First-principles data

formula  symmetry  case  method  remark  highest phonon wavenumber at q = 0 (without LO–TO splitting) [cm⁻¹]
orthorhombic KCNS  -  +3% strain applied along the [100] axis  PBEsol  without LO-TO splitting  2059
cubic Sc2PdAg  No. 225  -  PBEsol  without LO-TO splitting  228
tetragonal AuCuIn2O2Se2  No. 115  -  MACE-MPA-0 (machine-learned potential)  without LO-TO splitting  473
tetragonal Ta3Ni4  No. 139  -  MACE-MPA-0 (machine-learned potential)  without LO-TO splitting  187
tetragonal CaLaNi4Ge4  No. 123  -  PBEsol  without LO-TO splitting  256
monoclinic FeCo4Ni8  No. 12  -  SevenNet-l3i5 (machine-learned potential)  without LO-TO splitting  304
monoclinic C10H16N2O3Se4  No. 15  -  r2SCAN+D3(BJ)  without LO-TO splitting  3269
wurtzite zinc polonide  -  -  PET-MAD-S 1.6 (machine-learned potential)  without LO-TO splitting  162
orthorhombic Co2NiRuAl4  No. 25  -  PBEsol  without LO-TO splitting  414
tetragonal PtCo3Al4  No. 123  -  PET-OMat-S (machine-learned potential)  without LO-TO splitting  382
tetragonal WAg7  No. 139  -  PET-OMat-S (machine-learned potential)  without LO-TO splitting  170
hexagonal V4HfSiN2  No. 187  -  SevenNet-0 (machine-learned potential)  without LO-TO splitting  441
MgSn2As2  R-3m  -  AM05  without LO-TO splitting  208
cubic Bi3AlO  No. 221  -  LDA  without LO-TO splitting  208
tetragonal Co4PtAl3  No. 99  -  PET-OMat-S (machine-learned potential)  without LO-TO splitting  398
LuNb2Al4  I4/mmm  -  MACE-MPA-0 (machine-learned potential)  without LO-TO splitting  332
rhombohedral BiAlF6  No. 148  -  SevenNet-0 (machine-learned potential)  without LO-TO splitting  559
trigonal CdHgZnTe3  No. 156  -  LDA  without LO-TO splitting  204
orthorhombic Sc2Co2Al  No. 71  -  PBEsol  without LO-TO splitting  364
cubic Be3HgS4  No. 215  -  LDA  without LO-TO splitting  567
orthorhombic Mg2ZnAs2  No. 72  -  PET-OMat-S (machine-learned potential)  without LO-TO splitting  236
orthorhombic WTi2IrO8  No. 35  -  PET-OMat-S (machine-learned potential)  without LO-TO splitting  763
FeCo15Ni4  P4/mmm  -  PET-OMat-S (machine-learned potential)  without LO-TO splitting  261
TiSHBr  R3m  -  SevenNet-l3i5+D3(BJ) (machine-learned potential)  without LO-TO splitting  1657